Calculated properties

## hexagonal KTaSe2 (No. 194)
hybrid DFT (HSE06) results
calculated VBM–CBM gap: 1.1 eV

## trigonal LaAuGeH (No. 164)
DFT (r2SCAN) results
minimum over directions of the r2SCAN phonon-limited resistivity ρ at 300 K: 67.06 μΩ·cm

## hilgardite-1A (Ca2B5O9Cl·H2O) (P1)
hybrid DFT (HSE06) results
calculated VBM–CBM gap: 6.9 eV

## LiMgH3 (R3c)
QSGW results
minimum direct band gap (QSGW): 8.03 eV

## SrGaSn (P63/mmc)
r²SCAN+rVV10 results
magnetic moment: 0.0 Bohr magnetons per atom

## Sr2PdSiC6 (P-6m2)
DFT (r2SCAN) results
hyperbolic bandwidth: 0.62 eV
chroma in the L*a*b* color space: 22
CIELAB L*: 80
redness (a*): -1
b*: 22
minimum principal-axis plasma energy ħω_p,min: 0.88 eV

## orthorhombic BiPaO4 (No. 59)
r²SCAN, of the electrons alone, at long wavelengths results
index of refraction: 2.500
Δn: 0.088

## rhombohedral K3Pd6B2 (No. 166)
r²SCAN, from the Fermi surface results
mean plasma frequency: 3.19 eV